Formula	Space group	Case	Method	Result
BeAl2SnAs4	Pmn21, #31	-	r2SCAN+rVV10	net spin moment 0.00 μB per atom
NbPd3Te	Amm2	-	r2SCAN meta-GGA	maximum atomic magnetic moment μ_max 0.10 μB; magnetic polarization J 0.01 T; abs(P(E_F)) 4 %
Ca3Cd2As2Se2	R-3m, #166	-	DD-RSH-CAM with spin-orbit coupling	calculated bandgap 2.05 eV
Nb3WIr2Pt6	Amm2, #38	(001) facet	r2SCAN meta-GGA	γ_surf 2.46 J/m^2
Sr2Bi2O5	Pnma, #62	-	r2SCAN+rVV10	shear modulus 30 GPa; modulus of elasticity 76 GPa
Nb6O	C2/m, #12	-	r2SCAN meta-GGA	atomic volume 16.4 Å3/atom
Mg2IrH5	P4/nmm, #129	-	HSEsol	calculated bandgap 1.25 eV
Zr4RhIn	P4/mmm, #123	-	r2SCAN meta-GGA	ρ 7.77 g/cm3; formation energy with respect to competing phases 51 meV/atom; cohesive energy of the solid 5.53 eV per atom; total DOS at the Fermi energy 0.78 per eV per atom
AgInZrF8	C2/c	-	HSE06 hybrid DFT	calculated bandgap 4.68 eV
TiNiPt2	P4/mmm, #123	-	r2SCAN meta-GGA	E_f -0.82 eV per atom
Zr2As	I4/mmm, #139	-	r2SCAN+rVV10	ρ 7.29 g/cm3; formation energy with respect to competing phases 39 meV/atom; cohesive energy of the solid 6.04 eV per atom; total DOS at the Fermi energy 0.61 per eV per atom
CsWS3	Immm, #71	(112) facet	r2SCAN+rVV10	γ_surf 0.18 J/m^2
Zr2GeO6	P2/c, #13	(131) facet	r2SCAN meta-GGA	γ_surf 1.33 J/m^2
SrTaCN	P4/nmm, #129	-	r2SCAN+rVV10	ρ 7.66 g/cm3; formation energy with respect to competing phases 14 meV/atom; cohesive energy of the solid 6.65 eV per atom; total DOS at the Fermi energy 0.08 per eV per atom
Rb2SnF4	Pnma	-	r2SCAN meta-GGA	E_f -2.76 eV per atom
NaMoSe2	P-1	-	HSE06+D3	net spin moment 0.00 μB per atom